| Compound | Case | Theory | Remark | Cl-Mg ICOHP (avg.), added Cl attached to 2 Mg [eV] | Mean BO(Cl–Mg) by ICOBI, added Cl bonded to 2 Mg |
|---|---|---|---|---|---|
| MgO(111) pre-hydroxylated to 13.1 bridging OH/nm², with 9.8 OH/nm² subsequently displaced by Cl | cell area 0.92 nm² | r2SCAN+rVV10 | a rebuilt layer, which a real surface needn't reach; from a provisional projection | -1.53 | 0.21 |